## gaseous In(NMe3)⁻, triplet, in loosely held pieces, anion of: (trimethylamine)indium
PBE0-D3(BJ)//ωB97X-D3(BJ) results
remark: the singlet is spin-contaminated, so the true gap is probably about twice this
singlet–triplet electronic energy gap (E$_{S}$ − E$_{T}$): 0.16 eV

## gaseous CuF(hfac)⁺, triplet, cation of: fluoro(hexafluoroacetylacetonato)copper
B2GP-PLYP-D3(BJ)//ωB97X-D3(BJ) results
remark: the singlet is spin-contaminated, so the true gap is probably about twice this; a ground state's spin is unsure
singlet–triplet electronic energy gap (E$_{S}$ − E$_{T}$): 0.02 eV

## gaseous Cu(Me-amd)2⁺, triplet, cation of: bis(N,N'-dimethylacetamidinato)copper
ωB97M-V//ωB97X-D3(BJ) results
remark: the singlet is spin-contaminated, so the true gap is probably about twice this; a ground state's spin is unsure
singlet–triplet electronic energy gap (E$_{S}$ − E$_{T}$): 0.06 eV

## gaseous CoCp(NCMe), name: (acetonitrile)(cyclopentadienyl)cobalt
ωB97M-V//ωB97X-D3(BJ) results
remark: the singlet is spin-contaminated, so the true gap may differ much; a ground state's spin is unsure
singlet–triplet electronic energy gap (E$_{S}$ − E$_{T}$): 0.45 eV

## gaseous CoCp(vtms), name: (cyclopentadienyl)(vinyltrimethylsilane)cobalt
B2GP-PLYP-D3(BJ)//ωB97X-D3(BJ) results
remark: the singlet is spin-contaminated, so the true gap is probably about twice this; spin-contaminated
singlet–triplet electronic energy gap (E$_{S}$ − E$_{T}$): 0.35 eV

## gaseous Ni(OH)(dmap), name: (1-dimethylamino-2-propoxo)(hydroxo)nickel
B2GP-PLYP-D3(BJ)//ωB97X-D3(BJ) results
remark: the singlet is spin-contaminated, so the true gap may differ much
singlet–triplet electronic energy gap (E$_{S}$ − E$_{T}$): 0.65 eV